DFT-PBEsol gives monoclinic TaPb₂FeO₆ (#12) a formation energy of -1.8 eV/atom. PBE+rVV10L predicts that Ti4SiGe3 (Cm) (remark: doubtful: it includes the strain energy of another functional's geometry) has a formation energy of -0.5 eV/atom. DFT (LDA) gives trigonal ordered HfSe₀.₅Te₁.₅ (#156) (remark: doubtful: it includes the strain energy of another functional's geometry) a formation energy of -0.8 eV/atom. r2SCAN+D3(BJ) gives sylvite (potassium chloride) (remark: doubtful: it includes the strain energy of another functional's geometry) a formation energy of -2.3 eV/atom. Experimentally, it has a formation enthalpy of -436.5 kJ/mol, or -2.262 eV/atom (298 K). PW91 gives hexagonal ReMo₂WS₈ (#187) (remark: doubtful: it includes the strain energy of another functional's geometry) a formation energy of -0.9 eV/atom. DFT-r2SCAN gives monoclinic ordered Mg₀.₂₅Cd₀.₇₅S (#6) a formation energy of -1.0 eV/atom. PET-MAD-S 1.6 (machine-learned potential) gives rhombohedral In₂ScYN₄ (#166) (R-3m order with 0% unlike pairs) a formation energy of -1.0 eV/atom. DFT-PBEsol predicts that orthorhombic ordered Sn₀.₅Si₀.₅C (#25) (remark: doubtful: it includes the strain energy of another functional's geometry) has a formation energy of 0.7 eV/atom. DFT-PBEsol predicts that monoclinic Mo₂F₅ (#15) (remark: not the ground state) has a formation energy of -1.7 eV/atom. PET-MAD-S 1.6 (machine-learned potential) predicts that rhombohedral MgPb₃Se₄ (#166) has a formation energy of -0.9 eV/atom. DFT-PBE predicts that tetragonal SiZrTa₂O₈ (#115) has a formation energy of -2.5 eV/atom. optB88-vdW predicts that trigonal MoHf₂SnS₈ (#156) has a formation energy of -1.2 eV/atom. DFT-r2SCAN gives rhombohedral Al₂BiLuO₆ (#155) (remark: doubtful: it includes the strain energy of another functional's geometry) a formation energy of -3.0 eV/atom. SevenNet-0 (machine-learned potential) gives monoclinic ordered WSnS₃.₅Se₀.₅ (#6) (remark: doubtful: it includes the strain energy of another functional's geometry) a formation energy of -0.4 eV/atom. DFT-r2SCAN predicts that Si2CGe (P3m1) (remark: doubtful: it includes the strain energy of another functional's geometry) has a formation energy of 0.4 eV/atom. DFT-PBEsol predicts that rhombohedral Nb₂CSi (#166) has a formation energy of -0.5 eV/atom.